- yttrium copper silicide (YCuSi) (space group P4/nmm, No. 129): PET-OMat-S (machine-learned potential) formation energy from the elements -0.6 eV atom⁻¹